Computed values

[PBE] orthorhombic MoWGe₂Si₂ (space group Amm2, no. 38), +1% biaxial strain in the (001) plane, other dimensions held (remark: doubtful): electronic density of states near the Fermi level (within about 0.2 eV) = 0.154 states/eV per atom
[PW91] B31 NiSi, -1.2% uniaxial strain along [001]: electronic density of states near the Fermi level (within about 0.2 eV) = 0.268 states/eV per atom, strain-induced change in total energy = 0.369 meV per atom, uniaxial stress (+ tensile, − compressive) = -1.133 GPa
[vdW-DF] trigonal NiCoOsSi₆ (space group P3m1, no. 156): electronic density of states near the Fermi level (within about 0.2 eV) = 0.360 states/eV per atom
[rSCAN] cubic TiTa₃Si₄ (space group Pm3̄m, no. 221): electronic density of states near the Fermi level (within about 0.2 eV) = 0.545 states/eV per atom
[PBEsol] tetragonal GeBiInTe₄ (space group I4̄m2, no. 119), at 2 GPa (remark: doubtful): electronic density of states near the Fermi level (within about 0.2 eV) = 0.291 states/eV per atom
[LDA] orthorhombic ordered HfSi₀.₅Ge₀.₅ (space group Pmmm, no. 47): electronic density of states near the Fermi level (within about 0.2 eV) = 0.443 states/eV per atom, avg. Fermi velocity v_F = 4.497 10⁵ m/s
[rev-vdW-DF2] trigonal Ge₂VSbSe₅ (space group P3m1, no. 156): electronic density of states near the Fermi level (within about 0.2 eV) = 0.358 states/eV per atom, spin polarisation in the vicinity of the Fermi level = 97.50 %, largest on-site spin moment = 2.011 μB
[vdW-DF-cx] W4Pt3 (space group I4mm): electronic density of states near the Fermi level (within about 0.2 eV) = 0.625 states/eV per atom
[PW91] hcp Al, started as hcp: electronic density of states near the Fermi level (within about 0.2 eV) = 0.419 states/eV per atom, avg. Fermi velocity v_F = 14.63 10⁵ m/s
[WC] hexagonal PtRu (space group P6̄m2, no. 187), +3% biaxial strain in the (11-20) plane, other dimensions held: electronic density of states near the Fermi level (within about 0.2 eV) = 1.566 states/eV per atom, avg. Fermi velocity v_F = 3.301 10⁵ m/s
[PW91] tetragonal Ca₂Hg₂AsSb (space group P4mm, no. 99): electronic density of states near the Fermi level (within about 0.2 eV) = 0.135 states/eV per atom
[PBE] NaLiNbO2 (space group P3m1), at 2.5 GPa: electronic density of states near the Fermi level (within about 0.2 eV) = 0.346 states/eV per atom
[r2SCAN+rVV10] trigonal Nb₂HfCN₂ (space group P3m1, no. 156), +6.75% shear strain between [1-100] and [0001]: electronic density of states near the Fermi level (within about 0.2 eV) = 0.385 states/eV per atom
[vdW-DF-cx] rhombohedral Nb₃HfN₄ (space group R3̄m, no. 166), at 8 GPa: electronic density of states near the Fermi level (within about 0.2 eV) = 0.382 states/eV per atom
[r2SCAN] trigonal NbZrHfS₆ (space group P3m1, no. 156): electronic density of states near the Fermi level (within about 0.2 eV) = 0.280 states/eV per atom
[rSCAN] orthorhombic W₂MoTa (space group Pmmm, no. 47): electronic density of states near the Fermi level (within about 0.2 eV) = 0.384 states/eV per atom, avg. Fermi velocity v_F = 7.681 10⁵ m/s
[PBEsol] W: electronic density of states near the Fermi level (within about 0.2 eV) = 0.456 states/eV per atom, avg. Fermi velocity v_F = 8.238 10⁵ m/s, Voigt–Reuss–Hill shear modulus = 156.7 GPa, E_VRH = 404.8 GPa, stiffness matrix element C11 = 544.0 GPa, stiffness matrix element C12 = 214.1 GPa [experiment: shear modulus = 160.6 GPa (bcc), Young's modulus = 407 GPa (wire), C11 = 502 GPa (single crystal, 298 K), C12 = 205 GPa (bcc)]
[revTPSS] ε-TaN (space group P6̄2m, no. 189), -1% biaxial strain in the (0001) plane: electronic density of states near the Fermi level (within about 0.2 eV) = 0.093 states/eV per atom, strain-induced change in total energy = 4.998 meV per atom, direction-averaged in-plane stress σ_ip (positive for tension) = -6.971 GPa
[PBEsol+U] trigonal TiVHfO₆ (space group P3m1, no. 156): electronic density of states near the Fermi level (within about 0.2 eV) = 0.263 states/eV per atom, spin polarisation in the vicinity of the Fermi level = 99.96 %, largest on-site spin moment = 1.112 μB
[PBEsol] orthorhombic ZnNiZr₂Ge₂ (space group Immm, no. 71), -0.8% biaxial strain in the (010) plane: electronic density of states near the Fermi level (within about 0.2 eV) = 0.418 states/eV per atom, strain-induced change in total energy = 1.906 meV per atom, direction-averaged in-plane stress σ_ip (positive for tension) = -2.231 GPa
[r2SCAN] monoclinic IrTe₂ (space group C2/m, no. 12), +1% biaxial strain in the (001) plane: electronic density of states near the Fermi level (within about 0.2 eV) = 0.191 states/eV per atom, strain-induced change in total energy = 2.993 meV per atom, direction-averaged in-plane stress σ_ip (positive for tension) = 1.980 GPa
[WC] trigonal TaSiC₂ (space group P3m1, no. 156), +1.5% biaxial strain in the (0001) plane: electronic density of states near the Fermi level (within about 0.2 eV) = 0.200 states/eV per atom
[PBE] hexagonal PbMgAg₂ (space group P6₃/mmc, no. 194): electronic density of states near the Fermi level (within about 0.2 eV) = 0.297 states/eV per atom
[RPBE] MnZn (space group Pm-3m): electronic density of states near the Fermi level (within about 0.2 eV) = 0.766 states/eV per atom, avg. Fermi velocity v_F = 3.813 10⁵ m/s, spin polarisation in the vicinity of the Fermi level = -49.80 %, largest on-site spin moment = 3.552 μB [experiment: Mn0.50Zn0.50 (alloy, β1, CsCl type, Pm-3m): ordered moment = 3.4 μB (for Mn, canted, total Mn moment, neutron diffraction)]